{"formula": "Hf(N(CH3)2)2(NH3) adsorbed on Hf/N-terminated HfN(100)", "xc": "rev-vdW-DF2", "remark": "the program warned about an electronic state", "shortest Hf–N bond length between adsorbate and surface [Å]": 2.12, "minimum Hf-Hf bond length between adsorbate and surface [Å]": 3.11, "shortest N–Hf bond length between adsorbate and surface [Å]": 2.34, "length of the longest Hf-N bond within the adsorbed species [Å]": 2.39, "length of the longest C-N bond within the adsorbed species [Å]": 1.47}
{"formula": "non-crystalline In–Ga–Zn oxide with [In]:[Ga]:[Zn] = 5:1:6", "case": "O atom (bonded to 2 In and 1 Zn; 3.16 Å from the defect) at an O vacancy (charge +2; the missing O was bonded to 1 In, 1 Ga and 2 Zn; nearest metals Zn at 2.0 Å, Ga at 2.1 Å, In at 2.3 Å, Zn at 2.8 Å and Zn at 3.0 Å)", "xc": "HSE06 on r2SCAN geometries", "remark": "such values missed their lab check; a learned potential made the glass", "NQCC C_Q for ¹⁷O [MHz]": 5.40}
{"formula": "HfO2", "sg": "Pca21", "case": "Mn on Hf's site", "xc": "DD-RSH-CAM", "remark": "this charge state isn't settled", "distance between Mn and its nearest neighbor O in the +3 charge state [Å]": 1.85, "Mn dopant offset from the lattice site at q = +3 [Å]": 0.39, "distance between Mn and its nearest neighbor O in the +1 charge state [Å]": 1.87, "Mn dopant offset from the lattice site at q = +1 [Å]": 0.39, "distance between Mn and its nearest neighbor O in the 0 charge state [Å]": 1.85, "Mn dopant offset from the lattice site at q = 0 [Å]": 0.31}
{"formula": "m-Hf0.5Zr0.5O2 (100) slab in vacuum (P21/c, 6 cation layers)", "case": "4 H2O adsorbed on each side of the slab per 27 Å² cell, alternating Hf and Zr cation planes", "xc": "HSE06 on r2SCAN+rVV10 geometries", "remark": "not checked against measurements; some molecules are loosely bound and turn easily; sensitive to the arrangement of H; the k-mesh can miss a band edge", "electron affinity from the bulk band edge for the surface with the higher vacuum level [eV]": 3.22, "electron affinity E_vac − EC (bulk EC, lower of the two faces' vacuum levels) [eV]": 3.13}
{"formula": "amorphous Al2O3 with 7.2 OH/nm²", "case": "reaction [C2H3O2]* + MoF6 → F* + [C2H3O2]MoF5* at a full inhibitor layer of acetic acid (bound by AcOH + OH* → C2H3O2* + H2O; 5.4 per nm²), in-plane cell area 1.11 nm², pressure of the gas 10 Pa", "xc": "transition-state theory on HSE06-D3(BJ)//r2SCAN+rVV10", "remark": "not checked against measurements; from a constrained structure, not a true saddle; one patch of a glass that a learned potential made; other bonds change too; the constraint may raise the top; the product can fall back, so it assumes a further step that takes 1 s; the reference layer relaxed to a lower form; the slab has a lower form; with estimated vibrations", "log10 of net reaction events per site per second at 250 °C, disregarding competing reactions": -27.5, "log10 of net reaction events per site per second at 400 °C, disregarding competing reactions": -24.6, "log10 of net reaction events per site per second at 550 °C, disregarding competing reactions": -22.7}
{"formula": "Mo(CH2CHCH2)(CO)/Mo(110) adsorption system", "xc": "r2SCAN+rVV10//rev-vdW-DF2", "remark": "the same calculation in rev-vdW-DF2 missed its lab check", "energy of formation from Mo(s), CH4(g), H2O(g) and H2(g) [eV]": 2.85}
{"formula": "gas-phase reaction SiCl3(OSiH3) → SiCl3 + OSiH3", "xc": "PBE0-D3(BJ)", "Si-O bond distance to the departing ligand in the reactant complex [Å]": 1.598, "cumulative Wiberg-Mayer bond order of the leaving ligand to the remaining fragment": 0.80, "relaxed force constant of the cleaved bond, before cleavage [N/m]": 537, "Σq_Bader over the atoms of the leaving ligand, reactant state [e]": -0.81, "De (frozen fragment geometries) [kJ/mol]": 547}
{"formula": "the second transition state in the aqueous cleavage of the In-N bond of [In(OH)3-NH2]⁻ (a cluster model of InN in an alkali) by H2O2 (keeping its O-O bond)", "case": "3 further explicit waters, etchant at 1 mol/L, a path on which the metal first binds the new group; at this point: In-N breaks", "xc": "B3LYP-D4/C-PCM", "In–N(leaving group) distance [Å]": 2.866, "absolute value of the imaginary frequency [cm-1]": 88}
{"formula": "amorphous HfO2 on amorphous In2O3", "case": "In atom (bonded to 4 O at 2.07 to 2.42 Å and 1 N at 2.10 Å; bonded to the added N; 2.3 Å into the amorphous In2O3 from the interface) at an O vacancy with added NH (charge 0; 1.0 Å into the amorphous In2O3 from the interface) in a stack", "xc": "HSE06", "remark": "one small model of the interface", "In IAO charge (ground state) [e]": 1.18}
{"formula": "the gas-phase reaction InMe2(iPr) → InHMe2 + propene", "xc": "ωB97M(2)//PBE0-D3(BJ)", "remark": "not checked against measurements", "heat of reaction at 298 K (ΔH, negative if exothermic) [kJ/mol]": 81.9}
{"formula": "non-crystalline In–Ga–Zn oxide with [In]:[Ga]:[Zn] = 1:1:4", "case": "Zn atom (bonded to 4 O; 3.03 Å from the defect) (the lower in coupling of 2 such) at interstitial H (charge -1; as H on metal; nearest metals Ga at 1.6 Å, Zn at 2.6 Å, Zn at 2.9 Å, Zn at 3.0 Å and Zn at 3.0 Å)", "xc": "LAK on r2SCAN geometries", "remark": "such values missed their lab check; a learned potential made the glass; usually not the lowest form at this charge", "⁶⁷Zn quadrupolar coupling constant C_Q [MHz]": -18.6}
{"formula": "gaseous GaMe2(NiPr2)", "case": "name: (diisopropylamido)dimethylgallium", "xc": "r2SCAN-D4//ωB97X-D3(BJ)", "remark": "not checked against measurements", "adiabatic ionization energy [eV]": 6.76}
{"formula": "amorphous InGaZnO4 (cooled at 270 K/ps)", "case": "In atom (with a share of the trapped electrons; neighbours O at 2.13, 2.21, 2.25, 2.55 and 2.56 Å; nearest metal Ga at 2.62 Å; 2.05 Å from the defect) at an O vacancy holding one H (charge -1; as H on metal; the missing O was bonded to 1 In, 1 Ga and 2 Zn; nearest metals Zn at 1.8 Å, In at 2.0 Å, Ga at 2.2 Å, Zn at 2.3 Å and In at 3.4 Å)", "xc": "HSE06 ΔSCF on r2SCAN geometries", "remark": "not checked against measurements; a learned potential made the glass; it may ionize in a larger cell; metals trap two of the electrons, and in HSE06 such forms are almost never as stable as charge +1; includes a lasting rearrangement of the glass; without the cell's charged background, about 0.2 eV higher per unit of positive charge", "In 3d binding energy relative to the average for indium in the defect-free film [eV]": -0.68}
{"formula": "zinc-blende GeSi", "sg": "F-43m", "case": "interstitial As", "xc": "HSE06", "remark": "a lower state may be missing; this method missed its lab check on levels", "zero-phonon transition energy for electron capture by the q = +1 defect [eV]": 0.58, "Franck-Condon shift dFC for capture of an electron by a center of charge +1 [eV]": 0.23, "mean phonon energy Eph for capture of an electron by the +1 charge state [meV]": 22, "lower limit of the Huang-Rhys parameter for electron capture at q = +1": 10.7, "classical barrier for nonradiative electron capture in the +1 charge state [eV]": 0.13, "vertical emission energy for radiative electron capture by the +1 state [eV]": 0.35}
{"formula": "clean (110) surface of tungsten", "case": "reaction Mo(PhEt)2 → C16H19Mo* + H* (by C-H scission; Mo(PhEt)2 = bis(ethylbenzene)molybdenum) at a full inhibitor layer of bis(dimethylamino)dimethylsilane (bound by SiMe2(NMe2)2 → SiC4H12N* + C2H6N*; 1.3 per nm²), in-plane cell area 1.48 nm², pressure of the gas 10 Pa", "xc": "transition-state theory on optB88-vdW//r2SCAN+rVV10", "remark": "not checked against measurements; a structure isn't fully relaxed; assumes that the H is carried off; the inhibitors move aside, over an unknown barrier; with estimated vibrations", "log10 of net reaction events per site per second at 150 °C, disregarding competing reactions": -5.3, "log10 of net reaction events per site per second at 250 °C, disregarding competing reactions": -4.9, "log10 of net reaction events per site per second at 350 °C, disregarding competing reactions": -4.6}
{"formula": "CHCHCHCHCCHC* + O* → CHCCHCHCCHC* + OH* on Ru(10-11)", "xc": "RPBE//rev-vdW-DF2", "remark": "not checked against measurements", "energy change of the surface reaction, each species adsorbed on its own [eV]": 0.23}
{"formula": "wurtzite ZnO with Mg on 66.7% of the cation sites", "case": "stress-free, one quasi-random Mg32Zn16O48 cell, lowest unconstrained path found for polarization reversal in 48 formula units", "xc": "PBEsol", "remark": "not checked against measurements; the path passes a structure below both polar states; its saddle is one of uniform reversal", "polarization switching barrier [meV per formula unit]": 19.2}
{"formula": "theta-CuAl2", "sg": "I4/mcm", "xc": "PBEsol", "remark": "not checked against measurements", "Sharvin conductance per unit area through the (001) plane [×10¹⁵ S/m²]": 1.14, "Sharvin conductance per unit area through the (100) plane [×10¹⁵ S/m²]": 0.964, "Sharvin conductance per unit area through the (110) plane [×10¹⁵ S/m²]": 0.921, "Sharvin conductance per unit area through the (101) plane [×10¹⁵ S/m²]": 1.02, "Sharvin conductance per unit area through the (111) plane [×10¹⁵ S/m²]": 1.01, "ballistic conductance per area, mean over all planes [×10¹⁵ S/m²]": 0.995}
{"formula": "Ir", "sg": "Fm-3m", "case": "Pd on Ir's site at the 1/2⟨110⟩ 60° dislocation, Burgers vector 1/2⟨110⟩, line along ⟨110⟩, glide plane (111), one defect per 8.1 Å of line", "xc": "r2SCAN on PBEsol geometries", "remark": "this method missed its lab check in other metals", "defect–dislocation interaction energy, with attraction counted as positive [eV]": 0.45}
{"formula": "Si(OH)F2-NHSiH3 + H3PO4 reaction in water (Si–N bond breaking, silicon nitride cluster model)", "case": "extra explicit waters: 3, etchant: 1 M, mechanism: associative", "xc": "r2SCAN-D4/SMD//B3LYP-D4", "remark": "this method missed its lab check; ωB97M-V's Si-N barriers are far below those from measured etch rates", "ΔG‡ at 25 °C (maximum rise in G from the reactants or any prior minimum) [kJ/mol]": 24.1, "per-bond log10 TST rate (rate in s⁻¹) for 1 M etchant at T = 25 °C": 8.6}
{"formula": "Ba4Bi3", "sg": "I-43d", "case": "r2SCAN-relaxed structure", "xc": "LAK", "remark": "without dispersion, so weakly bound layers or chains may lie too far apart", "ρλ at constant λ [×10⁻¹⁶ Ω m²]": 44.5}
{"formula": "BPSG with an atomic ratio B:P:Si = 3:2:14 (modeled as Si28B6P4O75)", "case": "reaction B-O + NH3 → B-NH2 + H-O of one molecule with one B-O bond, at one 1.38 Å bond picked for a low transition state, with the attacked B bonded to 3 O, and the leaving O to 1 B and 1 P at an angle of 140° to the bond, with the molecule beside it, before it reacts", "xc": "r2SCAN+rVV10", "remark": "the glass is a bond-switching model", "Bader charge on the attacked B atom [e]": 2.43, "q_Bader(leaving O) [e]": -1.58, "QTAIM charge of the molecule's N atom [e]": -1.37, "Bader charge q(H) of the transferred atom [e]": 0.47}
{"formula": "gas-phase Ga(NH2)3 fragmentation yielding Ga(NH2)2 and NH2", "xc": "B2GP-PLYP-D3(BJ)//ωB97X-D3(BJ)", "remark": "not checked against measurements", "bond strength (BDE, 0 K) [eV]": 3.81}
{"formula": "non-crystalline In-Ga oxide of metal composition In:Ga = 1:1", "case": "O atom (neighbours Ga at 1.97 Å (which has 5 O), In at 2.10 Å (5 O), In at 2.29 Å (5 O), In at 2.33 Å (5 O)), quenched sample #1, defects: none, rearranged to lower energy, broadening: 1 eV, energy calibration: measured ZnO peak", "xc": "r2SCAN with half a core hole", "remark": "such values missed their lab check; a learned potential made the glass", "onset energy of the oxygen K-edge NEXAFS spectrum at the 0.25 Mb level [eV]": 531.61, "centre of gravity of the oxygen K-edge X-ray absorption spectrum over 528–548 eV [eV]": 538.61, "O K-edge NEXAFS peak position (1st of 3) [eV]": 533.0, "hν at the 2nd of 3 O K-edge absorption maxima [eV]": 535.1, "oxygen K-edge NEXAFS peak position (3rd peak out of 3) [eV]": 539.4}